Q: What does DFT-PBEsol give for RhAl3 (space group Pm-3m) (-1% uniaxial strain along [111]) (remark: without LO-TO splitting)?
A: The highest Γ-point phonon frequency is 374 cm^-1.